DFT results

Crystal & Theory & Activation barrier relative to the adsorbed reactant [eV] \\
\hline
CCN(a) → C2(a) + N(a) on IrAl(110)-Al/Ir & RPBE//rev-vdW-DF2 & 2.42 \\